Computed values

Compound & Space group & System & Method & Remark & Result \\
\hline
gaseous AlMe2(SiH3) & - & name: dimethyl(silyl)aluminium & ωB97X-D3(BJ) & - & distance from central Al to ligand C 1.954 Å; Al–Si distance 2.449 Å; C-Al-C bond angle 119 deg; minimum C-Al-Si angle 120 deg; ∠(C–Al–Si)_max 121 deg \\
PtSi & Pnma, orthorhombic & Si-site vacancy & PBEsol & the crystal distorts easily, so it may depend on the cell & Ω_rel (supercell size: 192 sites) -7.6 Å^3; distance from the vacancy to the nearest Pt atom 2.41 Å \\
MIM structure with a monoclinic HfO2(010) dielectric, TiN(001) electrodes and 3.7 × 10¹⁴ cm⁻² of excess O & - & Hf atom (bonded to 6 O at 1.99 to 2.21 Å; bonded to the added O; 3.1 Å into the monoclinic HfO2(010) from the electrode's outer plane) at interstitial O (1.7 Å into the monoclinic HfO2(010) from the electrode's outer plane) in a stack & PBEsol ΔSCF on r2SCAN geometries & atoms' shifts narrowly missed their lab check; one small model of the interface; includes a wider rearrangement of the stack; the oxide's binding energies are probably too high & offset of the solid's Fermi-referenced Hf 4f binding energy from the vacuum-referenced Hf 4f ionization energy of gaseous HfF4 -8.71 eV \\
a-Si3N4 with an areal density of 4.3 per nm² for NH2 and 4.3 per nm² for NH & - & reaction N-H* + MoCl5 → N-MoCl4* + HCl at a full inhibitor layer of hexafluoroacetylacetone (enol) (bound by Hhfac + NH2* → C5HO2F6* + NH3; 1.7 per nm²), less one molecule per cell,, A = 1.16 nm², P = 10 Pa & transition-state theory on HSE06-D3(BJ)//r2SCAN+rVV10 & not checked against measurements; its edge-sharing tetrahedra may be unusually reactive; one patch of a glass that a learned potential made; the slab has a lower form; with estimated vibrations & log10 of the net rate per site in s⁻¹ at 250 °C, ignoring competing reactions 1.0; log10 of the net rate per site in s⁻¹ at 400 °C, ignoring competing reactions 0.9; log10 of the net rate per site in s⁻¹ at 550 °C, ignoring competing reactions 0.6 \\